DFT results

| compound | symmetry | case | method | remark | result |
|---|---|---|---|---|---|
| Ti2Mg | Cmcm, #63 | - | PBEsol | - | ΔEf 0.2 eV per atom |
| Al5Ga | Cmmm, #65 | - | PET-MAD-S 1.6 (machine-learned potential) | - | ΔEf 0.0 eV per atom |
| BeZnS2 | Pmn21 | - | OFR2 | - | cell volume per atom 17 Å^3/atom |
| In2CS | I-42d, #122 | - | rSCAN | - | theoretical E_gap 0.9 eV |
| MgMoSe4 | P2/c, #13 | - | PBEsol | - | lowest zone-center optical phonon frequency (negative if imaginary) 19.95 cm⁻¹ |
| ordered GaSe0.75S0.25 | P63mc, #186 | +2.4% biaxial strain in (0001), no Poisson relaxation | SevenNet-0+D3(BJ) (machine-learned potential) | - | E_strained − E_unstrained 8.314 meV/atom; avg. in-plane stress (+ = tension) 2.240 GPa |
| AuGaTe2 | I-42d, #122 | using the AuAlTe2 cell parameters | LAK | - | theoretical E_gap 0.0 eV |
| ScMoV4 | F-43m, #216 | - | PET-OMat-S (machine-learned potential) | - | ΔEf 0.1 eV per atom |
| SiTeH2 | Cm | - | DSH | - | theoretical E_gap 2.5 eV |
| YPdP | P63/mmc, #194 | ε_biax = +2% in the (0001) plane | r2SCAN | - | out-of-plane strain normal to (0001) -1.924 % |
| V5NbC2N4 | Amm2 | on the lattice of Ta5NbC2N4 | HSEsol | - | theoretical E_gap 0.0 eV |
| Mn2RuAl3 | P4/mmm, #123 | - | LDA | doubtful: it includes the strain energy of another functional's geometry | ΔEf -0.3 eV per atom |
| ordered Sr0.5Ca1.5MgSe3 | C2, #5 | - | r2SCAN | - | directional harmonic mean hole mass ⟨1/mh*⟩⁻¹ 0.470 mₑ; maximum zone-centre phonon frequency ω_max of the modelled cell 263.9 cm⁻¹ |
| La2ScCu | P4mm | on the lattice of La2ScAg | PBEsol | doubtful | basal-plane resistivity due to electron-phonon scattering at room temperature 120.4 μΩ-cm; c-axis electron-phonon resistivity at room temperature 204.6 μΩ-cm; EPC constant λ 1.686; electronic MFP λe (T = 300 K) 0.969 nm |
| Sr2AlFeO6 | Fm-3m, #225 | - | BEEF-vdW | not the ground state; doubtful: the cell and its end members may not have kept one structure | mixing energy relative to SrFeO3 and SrAlO3 in the Pm-3m structure -19.61 meV/atom |
| La2Cu2SbP | P-6m2 | on the lattice of La2Pt2SbP | TM | - | N(E) within ~0.2 eV of EF 0.890 states/eV per atom |